Calculated properties

## low-density a-InGaZnO4 (ρ = 5.53 g/cm³), In atom (neighbours O at 2.07, 2.11, 2.15, 2.15 and 2.29 Å; H at 2.01 Å; nearest metal Ga at 3.00 Å; 2.01 Å from the defect) at an O vacancy holding one H (charge 0; as H on metal; the missing O was bonded to 2 In, 1 Ga and 1 Zn; nearest metals Zn at 1.6 Å, In at 2.1 Å, In at 2.7 Å, Ga at 3.2 Å and Zn at 3.5 Å)
HSE06 on r2SCAN geometries results
remark: not checked against measurements; a learned potential made the glass; this method's Ga and In couplings were 30 to 70% too small in two measured radicals; the isotropic part lacks core polarization; this form is never the stable one in HSE06
isotropic hyperfine interaction with the indium-115 nucleus: 287 MHz
¹¹⁵In hyperfine coupling tensor principal component (smallest in magnitude): 265 MHz
second-strongest principal hyperfine coupling to the indium-115 nucleus: 267 MHz
principal ¹¹⁵In hyperfine coupling constant of greatest magnitude: 328 MHz